- wurtzite Al0.75Sc0.25N with Y on 8.33% of the cation sites, (0001) film at +1% biaxial strain, one quasi-random Al32Sc12Y4N48 cell, single domain: DFT-LDA (remark: the same calculation in r2SCAN+rVV10 missed its lab check) piezoelectric strain coefficient d33,f of a clamped thin film, normal to the film plane 15.68 pm/V
- Hf0.5Zr0.5O2 (polar orthorhombic Pca2₁) doped with Ca on 3.12% of the cation sublattice and charge-balanced by vacancies on 1.56% of O sites, (001) thin film under +1% epitaxial strain, equal biaxial, one Zr16Hf15CaO63 SQS supercell, single-domain, Cartesian 1 along the longest lattice vector of the polar cell, 3 along +P with fluorite as the zero of polarization: r²SCAN (remark: not checked against measurements) piezoelectric strain coefficient d33,f of a clamped thin film, normal to the film plane -4.20 pm/V
- AlN (wurtzite), Mg content 8.33% and Zr content 8.33% of cation sites, (0001) monodomain film, in-plane biaxial strain +3%, a single quasi-random Al40Mg4Zr4N48 configuration: DFT-LDA (remark: the same calculation in r2SCAN+rVV10 missed its lab check) piezoelectric strain coefficient d33,f of a clamped thin film, normal to the film plane 15.98 pm/V
- wurtzite AlN with Y on 16.7% of the cation sites, (0001) film at -3% biaxial strain, one quasi-random Al40Y8N48 cell, single domain: DFT-LDA (remark: the same calculation in r2SCAN+rVV10 missed its lab check) piezoelectric strain coefficient d33,f of a clamped thin film, normal to the film plane 3.70 pm/V
- wurtzite AlN with B on 16.7% of the cation sites, (0001) film at +3% biaxial strain, one quasi-random Al40B8N48 cell, single domain: DFT-LDA (remark: the same calculation in r2SCAN+rVV10 missed its lab check) piezoelectric strain coefficient d33,f of a clamped thin film, normal to the film plane 7.72 pm/V
- wurtzite GaN with B on 4.17% of the cation sites, (0001) film at +1% biaxial strain, one quasi-random Ga46B2N48 cell, single domain: GGA-PBEsol (remark: the same calculation in r2SCAN+rVV10 missed its lab check) piezoelectric strain coefficient d33,f of a clamped thin film, normal to the film plane 2.23 pm/V
- wurtzite AlN with Mg on 8.33% of the cation sites and Hf on 8.33% of the cation sites, (0001) film at +3% biaxial strain, one quasi-random Al40Mg4Hf4N48 cell, single domain: r2SCAN+rVV10 (remark: this method missed its lab check) piezoelectric strain coefficient d33,f of a clamped thin film, normal to the film plane 12.97 pm/V
- wurtzite AlN with Ca on 8.33% of the cation sites and Hf on 8.33% of the cation sites, (0001) film at +1% biaxial strain, one quasi-random Al40Ca4Hf4N48 cell, single domain: GGA-PBEsol (remark: the same calculation in r2SCAN+rVV10 missed its lab check) piezoelectric strain coefficient d33,f of a clamped thin film, normal to the film plane 8.70 pm/V
- wurtzite ZnO alloyed with Mg at 16.7% of the cation sites, (0001) monodomain film, in-plane biaxial strain -2%, a single quasi-random Zn40Mg8O48 configuration: r2SCAN+rVV10 (remark: this method missed its lab check) piezoelectric strain coefficient d33,f of a clamped thin film, normal to the film plane 4.37 pm/V
- wurtzite Al0.75Sc0.25N with Hf on 6.25% of the cation sites and compensating vacancies on 2.08% of the cation sites, (0001) film at -1% biaxial strain, one quasi-random Al32Sc12Hf3N48 cell, single domain: r²SCAN (remark: the same calculation in r2SCAN+rVV10 missed its lab check) piezoelectric strain coefficient d33,f of a clamped thin film, normal to the film plane 10.59 pm/V
- polar orthorhombic (Pca21) Hf0.5Zr0.5O2 with Y on 12.5% of the cation sites and compensating vacancies on 3.12% of the O sites, (001) film at -2% biaxial strain, one quasi-random Hf14Zr14Y4O62 cell, single domain, axis 1 the long one and 3 along the polarization as counted from fluorite: r²SCAN (remark: not checked against measurements) piezoelectric strain coefficient d33,f of a clamped thin film, normal to the film plane -0.13 pm/V
- AlN (wurtzite), Mg content 25% and Ta content 12.5% of cation sites, (0001) monodomain film, in-plane biaxial strain +2%, a single quasi-random Al30Mg12Ta6N48 configuration: r2SCAN+rVV10 (remark: this method missed its lab check) piezoelectric strain coefficient d33,f of a clamped thin film, normal to the film plane 16.41 pm/V